* SrPtCuAl5 intermetallic in Imm2, neutral Al antisite on the Pt site, 32-atom cell, chemical potentials of the pure elements: r²SCAN formation energy 3.1 eV
* 1T-SiTe2 in P-3m1: r2SCAN+D3(BJ) lattice constant a 3.778 Å, lattice constant c 6.743 Å
* AgCu$_2$O$_4$ in C2/c, Pt$_{\mathrm{Cu}}$, substitution level 1/8: N12 density of states within about 0.4 eV of the Fermi level 0.415 states/eV per atom
* Ba$_2$AuIn$_3$Al$_4$ in P-4m2: r²SCAN formation energy -0.4 eV per atom
* HfTiS$_4$ in P2$_1$/m, neutral Va$_{\mathrm{S}}$ (next to 2 Hf and 1 Ti), supercell of 36 atoms: HSE06+D3(BJ) calculated widest gap near the Fermi level 0.773 eV, calculated gap between filled and empty levels 0.000 eV, net spin moment of the cell 2 μB, largest spin moment on one atom 0.349 μB
* La$_3$PdGe$_3$ in Imm2, neutral Va$_{\mathrm{Ge}}$ (next to 2 Ge), supercell of 35 atoms: r²SCAN density of states within about 0.4 eV of the Fermi level 0.703 states/eV per atom
* AlSCl, neutral Cl-on-S antisite in a sheet, 36-atom cell: HSE (remark: doubtful: the step to a band edge, which was taken from another method's bands, may not hold here) ionization potential 4.2 eV
* Mg$_7$YZn$_5$ in Cm, neutral Va$_{\mathrm{Mg}}$ (next to 6 Mg, 2 Y and 4 Zn), 26-atom cell, chemical potentials of the pure elements: r2SCAN+rVV10 formation energy 0.9 eV
* SnGeSiO$_6$ in P312, neutral O$_{\mathrm{i}}$, 27-atom cell, chemical potentials of the pure elements: BLYP+D3(BJ) (remark: doubtful: it includes the strain energy of another functional's geometry) formation energy 4.4 eV
* Ca$_2$MgZnBi$_4$ in C2, Ga$_{\mathrm{Zn}}$, substitution level 1/4: BLYP density of states within about 0.4 eV of the Fermi level 0.232 states/eV per atom
* W3MoS4Se2Te2 in P3m1: PBE0 calculated widest gap near the Fermi level 0.317 eV, calculated gap between filled and empty levels 0.317 eV
* CrAlF$_6$ in R-3, (11-20) surface, slab thickness = 9.9 Å: r²SCAN largest spin moment on one atom 2.545 μB
* Ti6CuZn in P4/mmm, neutral Ti vacancy (next to 8 Ti and 4 Zn), 32-atom cell: GGA-PBEsol density of states within about 0.4 eV of the Fermi level 1.397 states/eV per atom
* Sr$_4$N$_2$HBr in R-3m, neutral Va$_{\mathrm{H}}$, supercell of 32 atoms: HSE calculated widest gap near the Fermi level 1.451 eV, calculated gap between filled and empty levels 1.451 eV, net spin moment of the cell 1 μB, largest spin moment on one atom 0.021 μB
* FeSeS in P213, (001) surface, 5.5 Å film: HSE12 electron affinity 3.0 eV
* manganese gold nitride (Mn2AuN) in R-3m, (11-20)-oriented surface, 4.3 Å thick: HSE density of states within about 0.2 eV of the Fermi level 0.277 states/eV per atom, spin polarisation near the Fermi level 31.51 %, largest spin moment on one atom 3.658 μB